At the optB88-vdW//rev-vdW-DF2 level, the cleavage of CCCHCC* into CCHCC* and C* on Al/Cu-terminated θ-CuAl₂(101) (remark: not checked against measurements; the surface itself rearranges) shows a ΔrE for separately adsorbed species of 0.75 eV.
At the rev-vdW-DF2 level, the BH₃* → BH₂* + H* step on the (211) facet of Rh precovered with 1.7 hfac per nm² (1.78 nm² cell, hfac: hexafluoroacetylacetonate) (remark: not checked against measurements; the layer has a lower arrangement that the search missed; the search may have missed a lower arrangement of the layer) shows a ΔrE for separately adsorbed species of -0.34 eV.
At the optB88-vdW//rev-vdW-DF2 level, the reaction Ni(CH₂CHCH)* → Ni* + CH₂CHCH* on Al-terminated NiAl(100) (remark: this method puts whole depositions too far uphill) shows a ΔrE for separately adsorbed species of -0.15 eV.
At the RPBE//rev-vdW-DF2 level, the decomposition step of surface-bound cyclic CCHCHCHCHCH to cyclic CCCHCHCHCH plus adsorbed H on Ir(100) (remark: not checked against measurements) shows a ΔrE for separately adsorbed species of -0.43 eV.
At the RPBE//rev-vdW-DF2 level, SiHI₃* dissociation to SiHI₂* + I* on the CoSi₂(110) surface exposing both Co and Si (remark: not checked against measurements) shows a ΔrE for separately adsorbed species of -1.18 eV.
According to optB88-vdW//rev-vdW-DF2, H₂O* → OH* + H* on Mo(110) precovered with 6.2 I/nm² (in-plane cell area 1.12 nm²) (remark: not checked against measurements) has a ΔrE for separately adsorbed species of -1.12 eV.
At the r2SCAN+rVV10//rev-vdW-DF2 level, cyclo[CH₂CH₂CH₂CH₂CHCH]_ads → cyclo[CH₂CH₂CH₂CHCHCH]_ads + H_ads at the Al/Ru-terminated RuAl(110) surface (remark: not checked against measurements; the slab's lower magnetic state isn't used) shows a ΔrE for separately adsorbed species of -0.63 eV.
According to rev-vdW-DF2, the step NH₃* → NH₂* + H* on COD-precovered Ru(0001) (1.3 COD/nm²) (1.59 nm² cell, cod: 1,5-cyclooctadiene) (remark: not checked against measurements) has a ΔrE for separately adsorbed species of -0.25 eV.
According to rev-vdW-DF2, the cleavage of AlH(CH₃)I* into Al(CH₃)I* and H* on Al/Cu-terminated η2-CuAl(001) (setting with b shortest and a longest) (remark: this method puts whole depositions too far uphill) has a ΔrE for separately adsorbed species of 0.34 eV.
According to ωB97M-V//r2SCAN+rVV10, the reaction Sn(NMe2)4 → Sn(NMe2)3* + NMe2* (dissociative adsorption) on bare α-quartz SiO2(0001), closed by siloxane bridges (A = 1.44 nm² per surface cell) (remark: not checked against measurements; another bond may react more easily; may be largely strain) has a reaction energy ΔE, separated reactants → product of 2.51 eV.